Simulation summary

formula	system	theory	remark	segregation energy from interstitial solution in bulk rhodium to the energetically most favourable site (negative if bound) [eV]
H-doped Rh Σ5 (210)[001] symmetric tilt grain boundary (fcc)	one solute atom per 0.81 nm²	r2SCAN	this method missed its lab check	-0.46